First-principles data

crystal; space group; case; functional; remark; result
In2GaTeSe2; P3m1; -0.8% axial strain in the [11-20] direction; PET-OMAD-S+D3(BJ) (machine-learned potential); without LO-TO splitting; highest optical phonon frequency at Γ 258 cm⁻¹
YZn3Co2; Cmmm; -; DFT (LDA); -; net magnetic moment μ 0.28 μB/atom